DFT results

RPBE predicts that C migration by the interstitial mechanism in Fe (space group Im-3m) (ferromagnetic, at the highest saddle for diffusion in three dimensions, C next to 4 Fe) has a shortest C-Fe interatomic distance of 1.83 Å, a shortest distance from C to any Fe site of the undistorted host lattice of 1.60 Å and a C jump distance of 1.43 Å.